Computed values

Q: What does LAK on r²SCAN geometries give for a Zn atom (bonded to 4 O; 3.67 Å from the defect) at an O vacancy holding one H (charge -1; as H on metal; the missing O was bonded to 3 In and 1 Zn; nearest metals In at 1.7 Å, Zn at 2.0 Å, In at 2.5 Å, In at 2.7 Å and In at 2.8 Å) in a-InGaZnO4 at a low density of 5.53 g/cm³ (remark: such values missed their lab check; a learned potential made the glass; it may ionize in a larger cell; metals trap two of the electrons, and in HSE06 such forms are almost never as stable as charge +1)?
A: The quadrupole coupling C_Q of ⁶⁷Zn is 23.9 MHz.